First-principles data

| crystal | symmetry | system | theory | result | experiment |
|---|---|---|---|---|---|
| cubic NaPd3O4 | Pm-3n | Hf_Na center, substituted fraction x = 1/4 | PBE | unit cell dimension a 5.766 angstrom; doped-site bond distance d_avg, averaged over the 8 nearest neighbours 2.263 angstrom; atomic volume change ΔΩ/Ω0 2.028 % | - |
| tetragonal ThCu2Ge2 | I4/mmm | - | PBEsol | unit cell dimension a 4.144 angstrom; unit cell dimension c 9.972 angstrom; density 9.781 g/cm^3; nearest-neighbor distance averaged over all atoms 2.573 angstrom; minimum nearest-neighbour distance 2.420 angstrom | a = 4.152, c = 10.14 Å (ThCr2Si2 type) |